DFT results

compound & symmetry & case & method & remark & result & experiment \\
\hline
Cu3BiSe4 & C2/m & - & OFR2 & doubtful: it includes the strain energy of another functional's geometry & E_form -0.16 eV atom⁻¹ & - \\
Ba3SrGe2O8 & #38 & - & DFT (r2SCAN) & - & harmonic mean of the directional hole effective masses 1.889 m₀ & - \\
Sr2C3 & Pnnm & - & DFT (r2SCAN) & - & E_form -0.23 eV atom⁻¹ & - \\
SnS2 & #14 & -3% biaxial strain in the (100) plane, other dimensions held & r²SCAN+D3(BJ) & - & calculated direct gap E_g,dir 2.150 eV & unstrained SnS2 (CdI2 type, P-3m1): smallest direct gap 2.88 eV (single crystal, forbidden direct transitions, optical absorption) \\